Compound, System, Theory, Remark, Result
amorphous In-Ga-Zn oxide (In:Ga:Zn = 3:2:1), "O atom (neighbours Ga at 1.90 Å (which has 5 O), Zn at 1.97 Å (4 O), In at 2.19 Å (6 O), In at 2.23 Å (6 O)), defect-free, quenched sample 8, 1 eV broadening, energy scale calibrated to ZnO's measured peak", r2SCAN with a full core hole, such values missed their lab check; a learned potential made the glass, "rising-edge energy at 0.25 Mb in the O K-edge absorption spectrum 532.55 eV; centroid energy of the O K-edge absorption spectrum between 528 and 548 eV 538.59 eV; E_peak (O K-edge XAS, peak 1 of 3) 534.9 eV; position of the 2nd of 3 oxygen K-edge absorption peaks 537.1 eV; oxygen K-edge NEXAFS peak position (3rd peak out of 3) 539.9 eV"
a-In–Ga–Zn–O with cation ratio In:Ga:Zn = 2:3:1, "O atom (neighbours Ga at 1.86 Å (which has 4 O), Zn at 1.88 Å (4 O), In at 2.10 Å (6 O)), pristine, quenched model 8, 1 eV broadening, energies calibrated against the measured ZnO peak", r2SCAN with a full core hole, such values missed their lab check; a learned potential made the glass, "rising-edge energy at 0.25 Mb in the O K-edge absorption spectrum 532.12 eV; centroid energy of the O K-edge absorption spectrum between 528 and 548 eV 538.40 eV; E_peak (O K-edge XAS, peak 1 of 2) 534.0 eV; position of the 2nd of 2 oxygen K-edge absorption peaks 538.7 eV"
amorphous In-Ga-Zn oxide (In:Ga:Zn = 3:1:2), "O atom (neighbours Ga at 1.81 Å (which has 4 O), In at 2.07 Å (6 O), In at 2.14 Å (6 O)), defect-free, quenched sample 6, 1 eV broadening, energy scale calibrated to ZnO's measured peak", r2SCAN with a full core hole, such values missed their lab check; a learned potential made the glass, "rising-edge energy at 0.25 Mb in the O K-edge absorption spectrum 532.05 eV; centroid energy of the O K-edge absorption spectrum between 528 and 548 eV 538.67 eV; E_peak (O K-edge XAS, peak 1 of 3) 534.0 eV; position of the 2nd of 3 oxygen K-edge absorption peaks 535.8 eV; oxygen K-edge NEXAFS peak position (3rd peak out of 3) 540.1 eV"
non-crystalline In-Zn oxide of metal composition In:Zn = 2:1, "O atom (neighbours In at 2.08 Å (which has 5 O), In at 2.08 Å (5 O), In at 2.18 Å (6 O)), pristine, quenched model 4, 1 eV broadening, energies calibrated against the measured ZnO peak", r2SCAN with a full core hole, such values missed their lab check; a learned potential made the glass, "rising-edge energy at 0.25 Mb in the O K-edge absorption spectrum 531.21 eV; centroid energy of the O K-edge absorption spectrum between 528 and 548 eV 538.37 eV; E_peak (O K-edge XAS, peak 1 of 2) 532.9 eV; position of the 2nd of 2 oxygen K-edge absorption peaks 537.2 eV"
melt-quenched amorphous InGaZnO4 (quench rate 270 K/ps), "O atom (neighbours Ga at 1.83 Å (which has 4 O), Ga at 1.84 Å (4 O), In at 2.17 Å (5 O)), pristine, quenched model 6, 1 eV broadening, energies calibrated against the measured ZnO peak", LAK with a full core hole on r2SCAN geometries, such values missed their lab check; a learned potential made the glass, "rising-edge energy at 0.25 Mb in the O K-edge absorption spectrum 532.52 eV; centroid energy of the O K-edge absorption spectrum between 528 and 548 eV 538.60 eV; E_peak (O K-edge XAS, peak 1 of 2) 534.7 eV; position of the 2nd of 2 oxygen K-edge absorption peaks 538.2 eV"
amorphous Ga-Zn oxide (Ga:Zn = 5:1), "O atom (neighbours Ga at 1.85 Å (which has 4 O), Ga at 2.02 Å (4 O), Ga at 2.06 Å (5 O), Ga at 2.13 Å (6 O)), defect-free, quenched sample 8, 1 eV broadening, energy scale calibrated to ZnO's measured peak", LAK with a full core hole on r2SCAN geometries, such values missed their lab check; a learned potential made the glass, "rising-edge energy at 0.25 Mb in the O K-edge absorption spectrum 533.14 eV; centroid energy of the O K-edge absorption spectrum between 528 and 548 eV 538.74 eV; E_peak (O K-edge XAS, peak 1 of 3) 534.7 eV; position of the 2nd of 3 oxygen K-edge absorption peaks 538.6 eV; oxygen K-edge NEXAFS peak position (3rd peak out of 3) 542.3 eV"
non-crystalline In-Zn oxide of metal composition In:Zn = 1:3, "O atom (neighbours Zn at 1.90 Å (which has 4 O), Zn at 1.94 Å (4 O), In at 2.11 Å (5 O), Zn at 2.44 Å (5 O)), pristine, quenched model 7, 1 eV broadening, energies calibrated against the measured ZnO peak", r2SCAN with half a core hole, such values missed their lab check; a learned potential made the glass, "rising-edge energy at 0.25 Mb in the O K-edge absorption spectrum 531.63 eV; centroid energy of the O K-edge absorption spectrum between 528 and 548 eV 538.51 eV; E_peak (O K-edge XAS, peak 1 of 4) 533.1 eV; position of the 2nd of 4 oxygen K-edge absorption peaks 536.2 eV; oxygen K-edge NEXAFS peak position (3rd peak out of 4) 537.6 eV; energy of the 4th of 4 peaks in the oxygen K-edge X-ray absorption spectrum 542.1 eV"
a-In–Ga–Zn–O with cation ratio In:Ga:Zn = 1:3:6, O atom (of those within 4 Å) whose 1s level changes most at an O vacancy (charge 0), LAK with a full core hole on r2SCAN geometries, such values missed their lab check; a learned potential made the glass; some sites may ionize in a larger cell; some sites include a lasting rearrangement of the glass, "mean O K-edge onset energy of the 9 sites coordinated by 1 Ga and 3 Zn (at a cross section of 0.25 Mb, 1 eV broadening, aligned to the experimental ZnO peak) 531.97 eV; mean O K-edge absorption onset over the 5 sites bonded to 1 In, 1 Ga and 2 Zn (cross-section threshold 0.25 Mb, 1 eV broadening, calibrated to the measured ZnO peak) 531.91 eV; mean O K-edge onset energy of the 3 sites coordinated by 1 In and 3 Zn (at a cross section of 0.25 Mb, 1 eV broadening, aligned to the experimental ZnO peak) 531.56 eV; spectral center of mass of the oxygen K-edge XAS within 528–548 eV, after 1 eV broadening and alignment to the measured ZnO peak, mean over 33 sites 538.56 eV; center of gravity of the O K-edge absorption spectrum between 528 and 548 eV (broadened by 1 eV, calibrated against the measured peak of ZnO, lowest of 33 sites) 538.11 eV; highest O K-edge XAS centroid among 33 sites (528–548 eV window, 1 eV broadening, aligned to the experimental peak of ZnO) 539.24 eV"
amorphous In-Ga oxide (In:Ga = 2:1), "O atom (neighbours Ga at 1.99 Å (which has 4 O), In at 2.16 Å (5 O), In at 2.20 Å (5 O), In at 2.28 Å (4 O); 3.99 Å from the defect) at an O vacancy (charge 0; the missing O was bonded to 3 In; nearest metals In at 1.7 Å, In at 2.0 Å, In at 2.2 Å, In at 3.2 Å and In at 3.3 Å), 1 eV broadening, energy scale calibrated to ZnO's measured peak", LAK with a full core hole on r2SCAN geometries, such values missed their lab check; a learned potential made the glass, "rising-edge energy at 0.25 Mb in the O K-edge absorption spectrum 531.71 eV; centroid energy of the O K-edge absorption spectrum between 528 and 548 eV 538.11 eV; E_peak (O K-edge XAS, peak 1 of 2) 533.9 eV; position of the 2nd of 2 oxygen K-edge absorption peaks 540.4 eV"
non-crystalline In-Zn oxide of metal composition In:Zn = 1:5, "O atom (neighbours Zn at 1.97 Å (which has 5 O), Zn at 2.02 Å (4 O), Zn at 2.05 Å (4 O), Zn at 2.15 Å (5 O)), pristine, quenched model 3, 1 eV broadening, energies calibrated against the measured ZnO peak", LAK with a full core hole on r2SCAN geometries, such values missed their lab check; a learned potential made the glass, "rising-edge energy at 0.25 Mb in the O K-edge absorption spectrum 531.36 eV; centroid energy of the O K-edge absorption spectrum between 528 and 548 eV 538.63 eV; E_peak (O K-edge XAS, peak 1 of 3) 533.0 eV; position of the 2nd of 3 oxygen K-edge absorption peaks 536.8 eV; oxygen K-edge NEXAFS peak position (3rd peak out of 3) 541.4 eV"
non-crystalline Ga-Zn oxide of metal composition Ga:Zn = 1:1, "O atom (neighbours Ga at 1.83 Å (which has 4 O), Zn at 1.87 Å (4 O), Zn at 1.91 Å (4 O)), pristine, quenched model 3, 1 eV broadening, energies calibrated against the measured ZnO peak", r2SCAN with half a core hole, such values missed their lab check; a learned potential made the glass, "rising-edge energy at 0.25 Mb in the O K-edge absorption spectrum 532.47 eV; centroid energy of the O K-edge absorption spectrum between 528 and 548 eV 539.13 eV; E_peak (O K-edge XAS, peak 1 of 3) 535.1 eV; position of the 2nd of 3 oxygen K-edge absorption peaks 541.1 eV; oxygen K-edge NEXAFS peak position (3rd peak out of 3) 545.3 eV"
non-crystalline In-Zn oxide of metal composition In:Zn = 5:1, "O atom (of a hydroxyl; neighbours Zn at 2.17 Å (which has 5 O), In at 2.19 Å (5 O), In at 2.34 Å (6 O); H at 0.969 Å; 0.97 Å from the defect) at interstitial H (charge +1; as a hydroxyl; nearest metals Zn at 2.5 Å, In at 2.6 Å, In at 2.6 Å, In at 3.0 Å and Zn at 3.2 Å), broadening of 1 eV, energy axis shifted so the ZnO peak matches experiment", r2SCAN with half a core hole, such values missed their lab check; a learned potential made the glass, "rising-edge energy at 0.25 Mb in the O K-edge absorption spectrum 533.43 eV; centroid energy of the O K-edge absorption spectrum between 528 and 548 eV 539.44 eV; E_peak (O K-edge XAS, peak 1 of 2) 536.6 eV; position of the 2nd of 2 oxygen K-edge absorption peaks 540.9 eV"
non-crystalline In-Ga oxide of metal composition In:Ga = 3:1, "O atom (neighbours Ga at 1.94 Å (which has 5 O), In at 2.05 Å (6 O), In at 2.09 Å (6 O)), pristine, quenched model 7, 1 eV broadening, energies calibrated against the measured ZnO peak", r2SCAN with a full core hole, such values missed their lab check; a learned potential made the glass, "rising-edge energy at 0.25 Mb in the O K-edge absorption spectrum 531.58 eV; centroid energy of the O K-edge absorption spectrum between 528 and 548 eV 538.57 eV; E_peak (O K-edge XAS, peak 1 of 3) 533.6 eV; position of the 2nd of 3 oxygen K-edge absorption peaks 537.7 eV; oxygen K-edge NEXAFS peak position (3rd peak out of 3) 540.8 eV"
amorphous In-Ga-Zn oxide (In:Ga:Zn = 5:1:6), "O atom (neighbours Zn at 1.94 Å (which has 4 O), Zn at 1.96 Å (4 O), Zn at 1.99 Å (4 O), Zn at 2.00 Å (4 O)), defect-free, quenched sample 6, 1 eV broadening, energy scale calibrated to ZnO's measured peak", r2SCAN with half a core hole, such values missed their lab check; a learned potential made the glass, "rising-edge energy at 0.25 Mb in the O K-edge absorption spectrum 532.12 eV; centroid energy of the O K-edge absorption spectrum between 528 and 548 eV 538.80 eV; E_peak (O K-edge XAS, peak 1 of 2) 535.1 eV; position of the 2nd of 2 oxygen K-edge absorption peaks 537.3 eV"
non-crystalline Ga-Zn oxide of metal composition Ga:Zn = 1:5, "O atom (neighbours Ga at 1.89 Å (which has 4 O), Zn at 1.92 Å (3 O), Zn at 2.06 Å (4 O), Zn at 2.29 Å (4 O); 2.72 Å from the defect) at an O vacancy (charge +2; the missing O was bonded to 1 Ga and 3 Zn; nearest metals Zn at 2.0 Å, Zn at 2.4 Å, Zn at 2.6 Å, Ga at 2.6 Å and Zn at 3.0 Å), broadening of 1 eV, energy axis shifted so the ZnO peak matches experiment", LAK with a full core hole on r2SCAN geometries, such values missed their lab check; a learned potential made the glass, "rising-edge energy at 0.25 Mb in the O K-edge absorption spectrum 532.06 eV; centroid energy of the O K-edge absorption spectrum between 528 and 548 eV 538.26 eV; E_peak (O K-edge XAS, peak 1 of 2) 533.9 eV; position of the 2nd of 2 oxygen K-edge absorption peaks 543.5 eV"
a-Ga2O3, "O atom (neighbours Ga at 1.83 Å (which has 4 O), Ga at 1.85 Å (4 O), Ga at 1.85 Å (4 O)), pristine, quenched model 8, 1 eV broadening, energies calibrated against the measured ZnO peak", r2SCAN with half a core hole, such values missed their lab check; a learned potential made the glass, "rising-edge energy at 0.25 Mb in the O K-edge absorption spectrum 533.78 eV; centroid energy of the O K-edge absorption spectrum between 528 and 548 eV 539.64 eV; E_peak (O K-edge XAS, peak 1 of 4) 535.5 eV; position of the 2nd of 4 oxygen K-edge absorption peaks 537.5 eV; oxygen K-edge NEXAFS peak position (3rd peak out of 4) 539.5 eV; energy of the 4th of 4 peaks in the oxygen K-edge X-ray absorption spectrum 545.9 eV"
a-In–Ga–Zn–O with cation ratio In:Ga:Zn = 2:2:1, "O atom (neighbours Ga at 1.91 Å (which has 5 O), Zn at 2.08 Å (4 O), In at 2.16 Å (6 O), In at 2.17 Å (6 O)), pristine, quenched model 7, 1 eV broadening, energies calibrated against the measured ZnO peak", LAK with a full core hole on r2SCAN geometries, such values missed their lab check; a learned potential made the glass, "rising-edge energy at 0.25 Mb in the O K-edge absorption spectrum 532.43 eV; centroid energy of the O K-edge absorption spectrum between 528 and 548 eV 538.46 eV; E_peak (O K-edge XAS, peak 1 of 3) 534.8 eV; position of the 2nd of 3 oxygen K-edge absorption peaks 537.7 eV; oxygen K-edge NEXAFS peak position (3rd peak out of 3) 539.4 eV"
non-crystalline In-Zn oxide of metal composition In:Zn = 1:2, "O atom (neighbours Zn at 2.01 Å (which has 4 O), Zn at 2.04 Å (5 O), In at 2.16 Å (6 O), In at 2.17 Å (5 O)), pristine, quenched model 6, 1 eV broadening, energies calibrated against the measured ZnO peak", r2SCAN with half a core hole, such values missed their lab check; a learned potential made the glass, "rising-edge energy at 0.25 Mb in the O K-edge absorption spectrum 531.52 eV; centroid energy of the O K-edge absorption spectrum between 528 and 548 eV 538.66 eV; E_peak (O K-edge XAS, peak 1 of 3) 533.6 eV; position of the 2nd of 3 oxygen K-edge absorption peaks 537.4 eV; oxygen K-edge NEXAFS peak position (3rd peak out of 3) 539.1 eV"
non-crystalline In-Zn oxide of metal composition In:Zn = 1:1, "O atom (of a hydroxyl; neighbours Zn at 2.13 Å (which has 4 O), In at 2.24 Å (6 O), In at 2.40 Å (5 O); H at 0.990 Å; 0.99 Å from the defect) at interstitial H (charge +1; as a hydroxyl; nearest metals Zn at 2.2 Å, In at 2.6 Å, In at 2.7 Å, In at 2.7 Å and In at 2.9 Å), broadening of 1 eV, energy axis shifted so the ZnO peak matches experiment", r2SCAN with half a core hole, such values missed their lab check; a learned potential made the glass, "rising-edge energy at 0.25 Mb in the O K-edge absorption spectrum 532.96 eV; centroid energy of the O K-edge absorption spectrum between 528 and 548 eV 539.68 eV; E_peak (O K-edge XAS, peak 1 of 2) 535.8 eV; position of the 2nd of 2 oxygen K-edge absorption peaks 539.9 eV"
a-In–Ga–Zn–O with cation ratio In:Ga:Zn = 1:4:1, "O atom (neighbours Ga at 1.84 Å (which has 4 O), Zn at 1.98 Å (4 O), Zn at 2.09 Å (4 O), Zn at 2.16 Å (4 O)), pristine, quenched model 8, 1 eV broadening, energies calibrated against the measured ZnO peak", LAK with a full core hole on r2SCAN geometries, such values missed their lab check; a learned potential made the glass, "rising-edge energy at 0.25 Mb in the O K-edge absorption spectrum 532.34 eV; centroid energy of the O K-edge absorption spectrum between 528 and 548 eV 538.35 eV; E_peak (O K-edge XAS, peak 1 of 3) 535.1 eV; position of the 2nd of 3 oxygen K-edge absorption peaks 538.0 eV; oxygen K-edge NEXAFS peak position (3rd peak out of 3) 545.4 eV"
non-crystalline In-Ga oxide of metal composition In:Ga = 1:1, "O atom (neighbours Ga at 1.82 Å (which has 4 O), Ga at 2.01 Å (5 O), In at 2.16 Å (6 O), In at 2.20 Å (7 O)), pristine, quenched model 8, 1 eV broadening, energies calibrated against the measured ZnO peak", LAK with a full core hole on r2SCAN geometries, such values missed their lab check; a learned potential made the glass, "rising-edge energy at 0.25 Mb in the O K-edge absorption spectrum 532.68 eV; centroid energy of the O K-edge absorption spectrum between 528 and 548 eV 538.95 eV; E_peak (O K-edge XAS, peak 1 of 2) 534.4 eV; position of the 2nd of 2 oxygen K-edge absorption peaks 538.4 eV"
a-In–Ga–Zn–O with cation ratio In:Ga:Zn = 2:1:3, hydroxyl's O at interstitial H (charge +1), r2SCAN with a full core hole, such values missed their lab check; a learned potential made the glass; some sites include a lasting rearrangement of the glass, "arithmetic mean of the oxygen K-edge onsets of 29 sites (defined at 0.25 Mb, 1 eV spectral broadening, energy axis calibrated with the measured ZnO peak) 533.43 eV; onset energy E_onset of the O K absorption edge at 0.25 Mb (smallest of 29 site values, 1 eV broadening, calibrated against the measured ZnO peak) 532.68 eV; photon energy at which the O K-edge absorption cross-section rises to 0.25 Mb (highest of 29 sites, 1 eV broadening, calibrated on the experimental ZnO peak) 534.24 eV; 1σ spread in the O K-edge onset energy across 29 sites 0.36 eV; mean O K-edge onset energy of the 8 sites coordinated by 2 In and 1 Zn (at a cross section of 0.25 Mb, 1 eV broadening, aligned to the experimental ZnO peak) 533.23 eV; onset energy E_onset of the O K absorption edge at 0.25 Mb (average of the 3 sites with a first coordination shell of 3 In, 1 eV broadening, calibrated against the measured ZnO peak) 533.27 eV"
a-In–Ga–Zn–O with cation ratio In:Ga:Zn = 1:2:1, "O atom (of a hydroxyl; neighbours In at 2.17 Å (which has 5 O), In at 2.26 Å (6 O), Zn at 2.26 Å (5 O); H at 0.971 Å; 0.97 Å from the defect) at interstitial H (charge +1; as a hydroxyl; nearest metals In at 2.6 Å, Zn at 2.7 Å, In at 2.8 Å, Zn at 2.9 Å and In at 3.0 Å), broadening of 1 eV, energy axis shifted so the ZnO peak matches experiment", LAK with a full core hole on r2SCAN geometries, such values missed their lab check; a learned potential made the glass, "rising-edge energy at 0.25 Mb in the O K-edge absorption spectrum 533.08 eV; centroid energy of the O K-edge absorption spectrum between 528 and 548 eV 538.96 eV; E_peak (O K-edge XAS, peak 1 of 3) 535.1 eV; position of the 2nd of 3 oxygen K-edge absorption peaks 541.5 eV; oxygen K-edge NEXAFS peak position (3rd peak out of 3) 547.1 eV"
non-crystalline Ga-Zn oxide of metal composition Ga:Zn = 1:2, "O atom (neighbours Ga at 1.84 Å (which has 4 O), Zn at 1.91 Å (3 O), Zn at 1.92 Å (4 O); 3.41 Å from the defect) at an O vacancy (charge +2; the missing O was bonded to 1 Ga and 3 Zn; nearest metals Zn at 2.3 Å, Zn at 2.8 Å, Zn at 3.3 Å, Zn at 3.3 Å and Zn at 3.6 Å), broadening of 1 eV, energy axis shifted so the ZnO peak matches experiment", LAK with a full core hole on r2SCAN geometries, such values missed their lab check; a learned potential made the glass; includes a lasting rearrangement of the glass, "rising-edge energy at 0.25 Mb in the O K-edge absorption spectrum 532.15 eV; centroid energy of the O K-edge absorption spectrum between 528 and 548 eV 538.73 eV; E_peak (O K-edge XAS, peak 1 of 4) 534.1 eV; position of the 2nd of 4 oxygen K-edge absorption peaks 538.2 eV; oxygen K-edge NEXAFS peak position (3rd peak out of 4) 543.6 eV; energy of the 4th of 4 peaks in the oxygen K-edge X-ray absorption spectrum 546.9 eV"